{"formula": "CsPb3Br7", "sg": "C2/m", "xc": "r2SCAN+rVV10", "mean Cs Bader volume [Å^3]": 39.0, "mean Pb Bader volume [Å^3]": 25.2, "mean Br Bader volume [Å^3]": 37.3}
{"formula": "Mg14SnSb", "sg": "P-6m2", "xc": "r²SCAN", "mean atomic volume [Å^3/atom]": 22.6}
{"formula": "LaNbO3(TeO3)", "sg": "P-1", "xc": "r²SCAN", "bulk modulus [GPa]": 92}
{"formula": "ordered Zr0.5Ti0.5Nb", "sg": "P4mm", "xc": "r²SCAN", "remark": "metallic, and in good metals electrons carry most of the heat", "Pugh's ductility index (B/G)": 4.07, "compressional wave velocity [km/s]": 4.77, "transverse acoustic velocity [km/s]": 2.05, "mean sound velocity vm [km/s]": 2.32, "Debye temperature [K]": 258, "minimum lattice thermal conductivity [W/mK]": 0.69}
{"formula": "SrCa2Ge6", "sg": "P6/mmm", "xc": "r²SCAN", "mean atomic volume [Å^3/atom]": 24.0}
{"formula": "ordered Na1.5Li0.5MnO3", "sg": "C2/m", "xc": "r2SCAN+U", "mean atomic volume [Å^3/atom]": 9.7}
{"formula": "Pd3InAl", "sg": "P2_1/m", "xc": "r²SCAN", "absorptive part of the interband relative permittivity at 3 eV": 8.6, "absorptive part of the interband relative permittivity at 5 eV": 5.8}
{"formula": "TlAg2SbCl6", "sg": "R-3", "xc": "r2SCAN+rVV10", "formation enthalpy [eV per atom]": -0.90}